Calculated properties

1. Sn3SiO8 in Cmmm, at 10 GPa: HSE06 calculated smallest direct gap 3.372 eV
2. Sn8AuPd in C222, +3% biaxial strain in the (100) plane, other dimensions held: WC (remark: doubtful) density of states within about 0.2 eV of the Fermi level 0.445 states/eV per atom